Within DFT-r2SCAN, cubic NiZnP (space group F-43m, No. 216) is found to have an absorption cross section per particle volume (C_abs/V) for a small sphere immersed in water, 400 to 700 nm of 11 μm²/μm³ and an absorption cross section per particle volume (C_abs/V) for a small sphere immersed in water, 700 to 1350 nm of 16 μm²/μm³.

Within DFT-r2SCAN, tetragonal LaMg12 (space group I4/mmm, No. 139) is found to have an absorption cross section per particle volume (C_abs/V) for a small sphere immersed in water, 400 to 700 nm of 11 μm²/μm³ and an absorption cross section per particle volume (C_abs/V) for a small sphere immersed in water, 700 to 1350 nm of 2.4 μm²/μm³.

Within DFT-r2SCAN, tetragonal RhPt4Cu3 (space group I4/mmm, No. 139) is found to have an absorption cross section per particle volume (C_abs/V) for a small sphere immersed in water, 400 to 700 nm of 13 μm²/μm³ and an absorption cross section per particle volume (C_abs/V) for a small sphere immersed in water, 700 to 1350 nm of 2.3 μm²/μm³.

YZr2Ga (space group Cmcm) was studied in DFT-r2SCAN, where its absorption cross section per particle volume (C_abs/V) for a small sphere immersed in water, 400 to 700 nm equals 18 μm²/μm³ and its absorption cross section per particle volume (C_abs/V) for a small sphere immersed in water, 700 to 1350 nm equals 5.3 μm²/μm³.